Computed values

r2SCAN+rVV10 run on a-SiOCN containing 11 at.% H (Si40O40N18C10H14 cell), reaction Si-O + HF → Si-F + H-O of one molecule with one Si-O bond, at one 1.65 Å bond picked for a low transition state, with the attacked Si bonded to 1 O, 2 N and 1 C, and the leaving O to 2 Si at an angle of 121° to the bond (remark: this method missed its lab check on reaction energies; the glass is a bond-switching model) finished: ΔG_rxn (25 °C, each gas at 1 bar) = 0.14 eV, ΔG_rxn (400 °C, each gas at 1 bar) = 0.68 eV, ΔG_rxn (900 °C, each gas at 1 bar) = 1.38 eV
r2SCAN+rVV10 run on methyl-terminated OSG (SiCOH) with Me/Si ≈ 0.67 (Si27C18O45H54 cell), reaction Si-O + CH3OH → Si-OCH3 + H-O of one molecule with one Si-O bond, representative scissile bond of 1.62 Å, attacked Si center bearing 3 O and 1 C, departing O 2-fold coordinated by Si with a bond angle of 150° (remark: this method missed its lab check on reaction energies; the glass is a bond-switching model) finished: ΔG_rxn (25 °C, each gas at 1 bar) = 0.73 eV, ΔG_rxn (400 °C, each gas at 1 bar) = 1.37 eV, ΔG_rxn (900 °C, each gas at 1 bar) = 2.16 eV
r2SCAN+rVV10 run on hydrogenated amorphous silicon carbonitride (SiCN:H) with 39% H (modelled as Si36N22C28H54), reaction Si-N + HCl → Si-Cl + H-N of one molecule with one Si-N bond, at one 1.77 Å bond picked as typical, with the attacked Si bonded to 3 N and 1 C, and the leaving N to 3 Si at angles of 118° and 122° to the bond (remark: this method missed its lab check on reaction energies; the glass is a bond-switching model) finished: ΔG_rxn (25 °C, each gas at 1 bar) = -0.19 eV, ΔG_rxn (400 °C, each gas at 1 bar) = 0.40 eV, ΔG_rxn (900 °C, each gas at 1 bar) = 1.16 eV
r2SCAN+rVV10 run on amorphous phase of Si2N2O, reaction Si-N + HBr → Si-Br + H-N of one molecule with one Si-N bond, one site chosen for a low TS energy: bond length 1.73 Å, Si under attack bound to 1 O and 3 N, departing N bound to 3 Si at 93° and 156° from the bond (remark: this method missed its lab check on reaction energies; a learned potential made the glass; the attacked bond doesn't fully break) finished: ΔG_rxn (25 °C, each gas at 1 bar) = 0.94 eV, ΔG_rxn (400 °C, each gas at 1 bar) = 1.57 eV, ΔG_rxn (900 °C, each gas at 1 bar) = 2.38 eV
r2SCAN+rVV10 run on non-crystalline SiOₓ of composition x = 1.75 (Si40O70 cell), reaction Si-O + NH3 → Si-NH2 + H-O of one molecule with one Si-O bond, at a typical Si–O–Si linkage of 142°, breaking bond 1.61 Å, target Si bonded to 4 O, leaving O to 2 Si (remark: this method missed its lab check on reaction energies; the glass is a bond-switching model) finished: ΔG_rxn (25 °C, each gas at 1 bar) = 1.63 eV, ΔG_rxn (400 °C, each gas at 1 bar) = 2.24 eV, ΔG_rxn (900 °C, each gas at 1 bar) = 3.00 eV
r2SCAN+rVV10 run on phosphosilicate glass (PSG) with P:Si = 1:8 (Si32P4O74 model), reaction Si-O + HCl → Si-Cl + H-O of one molecule with one Si-O bond, a single 1.63 Å bond, picked for its low product energy, between the attacked Si (bound to 4 O) and the leaving O (bound to 2 Si, bond angle 137°) (remark: this method missed its lab check on reaction energies; the glass is a bond-switching model) finished: ΔG_rxn (25 °C, each gas at 1 bar) = 0.31 eV, ΔG_rxn (400 °C, each gas at 1 bar) = 0.87 eV, ΔG_rxn (900 °C, each gas at 1 bar) = 1.59 eV
r2SCAN+rVV10 run on B- and P-doped silica glass with B:P:Si = 3:2:14 (simulated as Si28B6P4O75), reaction Si-O + HF → Si-F + H-O of one molecule with one Si-O bond, at a typical Si–O–Si linkage of 137°, breaking bond 1.61 Å, target Si bonded to 4 O, leaving O to 2 Si (remark: this method missed its lab check on reaction energies; the glass is a bond-switching model) finished: ΔG_rxn (25 °C, each gas at 1 bar) = 0.29 eV, ΔG_rxn (400 °C, each gas at 1 bar) = 0.82 eV, ΔG_rxn (900 °C, each gas at 1 bar) = 1.49 eV
r2SCAN+rVV10 run on amorphous phase of Zr2Al2O7, reaction Al-O + HF → Al-F + H-O of one molecule with one Al-O bond, one scissile bond (1.84 Å, chosen for a low TS), attacked Al center bound to 5 O, leaving-group O to 2 Al and 1 Zr at 99° and 106° to the scissile bond (remark: this method missed its lab check on reaction energies; a learned potential made the glass; other bonds change too; the search is unsure in glasses with a metal; the molecule falls apart with no barrier; the attacked bond doesn't fully break) finished: ΔG_rxn (25 °C, each gas at 1 bar) = -0.76 eV, ΔG_rxn (400 °C, each gas at 1 bar) = -0.16 eV, ΔG_rxn (900 °C, each gas at 1 bar) = 0.61 eV
r2SCAN+rVV10 run on amorphous phase of CaMgSi2O6, reaction Si-O + H2O → Si-OH + H-O of one molecule with one Si-O bond, single 1.7 Å bond picked for low TS energy, attacked Si 5-fold coordinated by O, leaving O 2-fold coordinated by Si, bond angle at that O 126° (remark: this method missed its lab check on reaction energies; a learned potential made the glass; other bonds change too; the search is unsure in glasses with a metal) finished: ΔG_rxn (25 °C, each gas at 1 bar) = -0.31 eV, ΔG_rxn (400 °C, each gas at 1 bar) = 0.33 eV, ΔG_rxn (900 °C, each gas at 1 bar) = 1.14 eV
r2SCAN+rVV10 run on amorphous Si44N62H26 (a model of SiN:H at 20 at.% H concentration), reaction Si-N + H2S → Si-SH + H-N of one molecule with one Si-N bond, one representative bond, d(Si–N) = 1.75 Å, forming ∠Si–N–Si = 112° and 124°, attacked Si bound to 4 N, leaving N to 3 Si (remark: this method missed its lab check on reaction energies; the glass is a bond-switching model; other bonds change too; the attacked bond doesn't fully break) finished: ΔG_rxn (25 °C, each gas at 1 bar) = 6.09 eV, ΔG_rxn (400 °C, each gas at 1 bar) = 6.78 eV, ΔG_rxn (900 °C, each gas at 1 bar) = 7.66 eV
r2SCAN+rVV10 run on amorphous phase of AlN, reaction Al-N + H2O → Al-OH + H-N of one molecule with one Al-N bond, one representative bond, d(Al–N) = 1.87 Å, forming ∠Al–N–Al = 110° and 114°, attacked Al bound to 4 N, leaving N to 3 Al (remark: this method missed its lab check on reaction energies; a learned potential made the glass; other bonds change too; the search is unsure in glasses with a metal; the molecule falls apart with no barrier; the attacked bond doesn't fully break) finished: ΔG_rxn (25 °C, each gas at 1 bar) = 0.54 eV, ΔG_rxn (400 °C, each gas at 1 bar) = 1.21 eV, ΔG_rxn (900 °C, each gas at 1 bar) = 2.07 eV
r2SCAN+rVV10 run on silicon oxycarbide (amorphous, 9 at% C, 0 at% H, model formula Si42C10O64), reaction Si-C + HF → Si-F + H-C of one molecule with one Si-C bond, one representative site: d(Si–C) = 1.89 Å, attacked Si neighbors 2 O + 2 C, leaving C neighbors 4 Si, ∠Si–C–Si = 82°, 112°, 120° from this bond (remark: this method missed its lab check on reaction energies; the glass is a bond-switching model) finished: ΔG_rxn (25 °C, each gas at 1 bar) = 0.17 eV, ΔG_rxn (400 °C, each gas at 1 bar) = 0.78 eV, ΔG_rxn (900 °C, each gas at 1 bar) = 1.57 eV